Computed values

Compound  Symmetry  Case  Method  Remark  Result
orthorhombic InRbSe  No. 63  -  mBJ  -  calculated band gap 0.56 eV
LaAuSn  P63mc  -1% biaxial strain in the (0001) plane  DFT (r2SCAN)  doubtful: the average over energy may be far from the value at the Fermi level itself, and can even change the other way  density of states within about 0.2 eV of the Fermi level 0.332 states/eV per atom
cubic AlIrHfMg  No. 216  -  DFT (PBEsol)  without LO-TO splitting  top optical phonon 337 cm-1
trigonal MoTi<sub>5</sub>CN<sub>5</sub>  No. 156  -  SevenNet-0 (machine-learned potential)  -  elastic constant C44 145.0 GPa; Poisson's ratio (Hill average) 0.323; longitudinal speed of sound in a polycrystal 8.518 km/s; transverse speed of sound in a polycrystal 4.356 km/s; elastic Debye temperature 679.0 K
tetragonal MgNi<sub>2</sub>FeN  No. 123  -  SevenNet-l3i5 (machine-learned potential)  without LO-TO splitting  top optical phonon 571 cm-1
CrCuTe4  P2/m  -3% biaxial strain in the (100) plane  DFT (PBEsol)  -  volume 23.8 Å³/atom
Sr3PbSe4  P4/mmm  -  DFT (PBEsol)  -  hole mass (harmonic mean over directions) 0.205 m_e; shear modulus (Hill average) 28.10 GPa; Young's modulus (Hill average) 70.36 GPa; elastic constant C11 84.83 GPa; elastic constant C12 43.30 GPa
tetragonal InY<sub>2</sub>CaC  No. 123  -  DFT (PBEsol)  doubtful  Drude plasma energy (along c) 2.221 eV; resistivity times mean free path, ρλ (along c) 24.72 10⁻¹⁶ Ω m²